First-principles data

Q: What does r²SCAN give for IrPdAs (P4/nmm)?
A: The modulus of elasticity in shear is 30.3 GPa, the Young's modulus of elasticity is 85.9 GPa, the Poisson's ratio σ is 0.42, the density ρ is 13 g/cm3, the bulk modulus is 177 GPa and the A_U is 13.

Task: estimate the r2SCAN+rVV10 result for TeS2O8 (C2/m).
Answer: modulus of elasticity in shear 11.0 GPa, Young's modulus of elasticity 28.8 GPa, Poisson's ratio σ 0.31, density ρ 3.63 g/cm3, bulk modulus 16.6 GPa and A_U 27

Q: What does r²SCAN give for HfZr3W8 (R3m)?
A: The modulus of elasticity in shear is 94.8 GPa, the Young's modulus of elasticity is 249 GPa, the Poisson's ratio σ is 0.32, the density ρ is 14.4 g/cm3, the bulk modulus is 225 GPa and the A_U is 0.07.

Task: estimate the r²SCAN result for MgAg12Al6 (R-3).
Answer: modulus of elasticity in shear 32.3 GPa, Young's modulus of elasticity 87.8 GPa, Poisson's ratio σ 0.36, density ρ 7.81 g/cm3, bulk modulus 104 GPa and A_U 1.7

Q: What does r²SCAN give for NaSbF6 (Fm-3m, No. 225)?
A: The modulus of elasticity in shear is 10.7 GPa, the Young's modulus of elasticity is 28.1 GPa, the Poisson's ratio σ is 0.32, the density ρ is 2.99 g/cm3, the bulk modulus is 25.5 GPa and the A_U is 6.1.

Q: What does r2SCAN+rVV10 give for C18H18N8NiO2 (P-1)?
A: The modulus of elasticity in shear is 6.3 GPa, the Young's modulus of elasticity is 16.5 GPa, the Poisson's ratio σ is 0.31, the density ρ is 1.60 g/cm3, the bulk modulus is 11.2 GPa and the A_U is 5.0.

Task: estimate the r²SCAN result for Ca2Au3Al2 (Cmcm).
Answer: modulus of elasticity in shear 22.4 GPa, Young's modulus of elasticity 61.4 GPa, Poisson's ratio σ 0.37, density ρ 8.06 g/cm3, bulk modulus 79.8 GPa and A_U 4.7

Q: What does r²SCAN give for NdMn2Si2 (I4/mmm)?
A: The modulus of elasticity in shear is 69.3 GPa, the Young's modulus of elasticity is 166 GPa, the Poisson's ratio σ is 0.20, the density ρ is 5.80 g/cm3, the bulk modulus is 91.5 GPa and the A_U is 0.06.

Task: estimate the r²SCAN result for PdAg2Zn4 (P2/m, No. 10).
Answer: modulus of elasticity in shear 24.1 GPa, Young's modulus of elasticity 67.1 GPa, Poisson's ratio σ 0.39, density ρ 9.03 g/cm3, bulk modulus 103 GPa and A_U 2.2

Task: estimate the r²SCAN result for RuPd4Zn5 (Pmmm, No. 47).
Answer: modulus of elasticity in shear 59.6 GPa, Young's modulus of elasticity 160 GPa, Poisson's ratio σ 0.34, density ρ 10.3 g/cm3, bulk modulus 167 GPa and A_U 2.0

Task: estimate the r²SCAN result for Ba2Sr8Mg (C2/m, No. 12).
Answer: modulus of elasticity in shear 6.6 GPa, Young's modulus of elasticity 16.7 GPa, Poisson's ratio σ 0.27, density ρ 2.78 g/cm3, bulk modulus 11.9 GPa and A_U 2.6

Q: What does r²SCAN give for La3MgFe8 (R3m)?
A: The modulus of elasticity in shear is 38.1 GPa, the Young's modulus of elasticity is 99.0 GPa, the Poisson's ratio σ is 0.30, the density ρ is 7.20 g/cm3, the bulk modulus is 82.3 GPa and the A_U is 0.39.

Task: estimate the r²SCAN result for BaGaF6 (R-3m, No. 166).
Answer: modulus of elasticity in shear 12.8 GPa, Young's modulus of elasticity 36.0 GPa, Poisson's ratio σ 0.40, density ρ 4.72 g/cm3, bulk modulus 60.8 GPa and A_U 11

Task: estimate the r²SCAN result for Pd6Au5Zn (Cmmm, No. 65).
Answer: modulus of elasticity in shear 36.4 GPa, Young's modulus of elasticity 102 GPa, Poisson's ratio σ 0.40, density ρ 14.7 g/cm3, bulk modulus 163 GPa and A_U 11

Task: estimate the r²SCAN result for Ni2Rh2GeSi (P4mm).
Answer: modulus of elasticity in shear 69.9 GPa, Young's modulus of elasticity 190 GPa, Poisson's ratio σ 0.36, density ρ 9.38 g/cm3, bulk modulus 221 GPa and A_U 1.2

Q: What does r2SCAN+rVV10 give for La6SiP2Se3 (C2/m, No. 12)?
A: The modulus of elasticity in shear is 42.1 GPa, the Young's modulus of elasticity is 106 GPa, the Poisson's ratio σ is 0.26, the density ρ is 5.65 g/cm3, the bulk modulus is 72.8 GPa and the A_U is 1.2.